Computed values

Task: estimate the rSCAN result for Ta₁₀PdPt (C2/m, monoclinic).
Answer: density of states within about 0.4 eV of the Fermi level 0.829 states/eV per atom